Computed values

(10-10) Fe3Sc2Si surface [P6_3/mmc, no. 194], 12.7-Å-thick slab by DFT-PBEsol → surface energy 2.35 J m⁻²
Cs2Se, (010)-cut slab, around 10 angstroms thick, outermost cesium swapped out for potassium by HSEsol → electron affinity 1.21 eV